| Compound | Space group | System | Functional | Remark | Result | measured |
|---|---|---|---|---|---|---|
| Pb7SnS6Se2 | P2/m | neutral Se vacancy, 32-atom cell | HSE | - | calculated max. energy gap near EF 0.303 eV; calculated energy gap between occupied and unoccupied states 0.303 eV | - |
| orthorhombic Tl2PdCl3Br | #38 | - | r2SCANh | doubtful | calculated max. energy gap near EF 1.788 eV | - |
| monoclinic K4ThO4 | #12 | - | DD-RSH-CAM | - | calculated max. energy gap near EF 4.405 eV; calculated energy gap between occupied and unoccupied states 4.405 eV | - |
| cubic SiC2N4 | #224 | - | BLYP | - | calculated max. energy gap near EF 4.309 eV; calculated energy gap between occupied and unoccupied states 4.309 eV | - |
| monoclinic CuInW2O8 | #3 | S atom occupying an O lattice site (site 3 of 4), site fraction 1/16 | DD-r2SCANH | - | calculated max. energy gap near EF 1.460 eV; calculated energy gap between occupied and unoccupied states 1.460 eV | - |
| Cd3Hg3SeTe5 | Cm | S substituting for Te (site 4 of 5), 10% S | r2SCANh | - | calculated max. energy gap near EF 0.505 eV; calculated energy gap between occupied and unoccupied states 0.505 eV | - |
| monoclinic KNaZn3O4 | #8 | neutral Zn vacancy (site 3 of 3), 27-atom simulation cell | HSE | - | calculated max. energy gap near EF 1.668 eV; calculated energy gap between occupied and unoccupied states 0.199 eV; M_tot per cell 2 Bohr magnetons; largest local magnetic moment (spin contribution) 0.800 Bohr magnetons | - |
| rhombohedral Zn4S3Se | #160 | Cu atom occupying a Zn lattice site (site 3 of 4), site fraction 1/16 | r2SCAN+rVV10 | doubtful: the moment doesn't fit the electron count, so bands are partly filled on this k-mesh | calculated max. energy gap near EF 2.069 eV; calculated energy gap between occupied and unoccupied states 0.000 eV | - |
| hexagonal Ga2S3 | P61 | Rh substituting for Ga (site 2 of 2), 1 in 12 | r²SCAN | - | calculated max. energy gap near EF 1.044 eV; calculated energy gap between occupied and unoccupied states 1.044 eV | undoped Ga2S3 (α, monoclinic, Cc): optical gap 3.44 eV |
| monoclinic GaAl3As4 | #8 | neutral antisite Al on the As sublattice (site 1 of 8), 32-atom simulation cell | LDA | doubtful | calculated max. energy gap near EF 0.226 eV | undoped Ga0.25Al0.75As (alloy, F-43m): band gap 2.0 eV (300 K, indirect, Schottky barrier photoresponse) |
| monoclinic Pb5SnS2Te4 | #6 | - | HSE | - | calculated max. energy gap near EF 0.834 eV; calculated energy gap between occupied and unoccupied states 0.834 eV | - |
| tetragonal Zn3Ga2Ge3N8 | #81 | - | M08-HX | - | calculated max. energy gap near EF 5.912 eV; calculated energy gap between occupied and unoccupied states 5.912 eV | - |